Computed values

a-SiO2 on a-InGaZnO4, O vacancy (charge 0; 2.2 Å into the amorphous InGaZnO4 from the interface; nearest its centre are Ga at 1.6 Å, Zn at 1.6 Å and Zn at 1.7 Å) in a stack
functional: PBEsol on HSE06 geometries
remark: atoms' shifts narrowly missed their lab check; one small model of the interface
initial-state ΔBE(O 1s) due to the defect (single atom, 3rd highest ΔBE of 3 site types 3.1 Å from defect center): 0.00 eV
defect-induced O 1s BE shift without final-state effects (one atom 3.1 Å from the defect center, 2nd highest signed value of the 3 site types there): 0.06 eV
defect-induced initial-state O 1s binding-energy shift for one atom 3.1 Å from the defect center (highest value among 3 site types at that distance): 0.13 eV
change in O 1s binding energy on introducing the defect (initial-state model, single atom, lower in value of 2 kinds of site 3.2 Å from the defect centre): -0.03 eV
defect-induced O 1s BE shift without final-state effects (one atom 3.2 Å from the defect center, higher signed value of the 2 site types there): 0.11 eV
defect-induced O 1s core-level binding-energy shift without final-state effects, for an individual atom 3.3 Å from the defect centre: 0.01 eV